Computed values

When the W vacancy on the Si/W-terminated (103) surface of C11b WSi$_2$ (ideal, unreconstructed surface) is calculated with r2SCAN + transition-state theory with r2SCAN vibrations (remark: this method missed its lab check on pure metals' adatoms; a lower path may exist; may not be converged with the cell's size; uses lower magnetic states in which it wasn't relaxed; this ideal face wouldn't be stable in equilibrium), the log10[D$_d$ (cm²/s)] along [010] at T = 300 °C is -27.2.
When adsorbed atomic Mo on the Si-terminated surface of (112)-oriented C11b MoSi$_2$ (top atoms rearranged into the most stable geometry found in the bulk-terminated surface cell) is calculated with r2SCAN + transition-state theory with r2SCAN vibrations (remark: this method missed its lab check on pure metals' adatoms; a lower path may exist; may depend on the cell's size; uses lower magnetic states in which it wasn't relaxed; this form of the face wouldn't be stable in equilibrium), the log10[D$_d$ (cm²/s)] along [11$\bar{1}$] at T = 300 °C is -14.7.